DFT results

- ordered Mg0.75Zn0.25O in #221: r2SCAN, without spin-orbit coupling, over all directions CBM effective mass 0.31 mₑ